Calculated properties

crystal & symmetry & case & method & result \\
\hline
α-Fe & - & substitutional Mo atom (MoFe), substituted fraction x = 1/32 & LDA & lattice parameter a 2.770 angstrom; ⟨d_NN⟩ (dopant site, 8-fold coordination) 2.435 angstrom; ΔV/V (per-atom volumes) 1.623 % \\
In3GaAl2Sb6 & P-4m2, tetragonal & - & PBEsol & calculated energy separation between the highest filled and lowest empty states 0.185 eV \\
Li3In2 & R-3m & - & LDA & average DOS within approximately ±0.4 eV of the Fermi level 0.215 states/eV per atom \\
Sn(0001) slab & P63/mmc, hexagonal & 7.7-Å-thick slab passivated with hydrogen & PBE+D3(BJ) & valence band maximum below the vacuum level 4.60 eV \\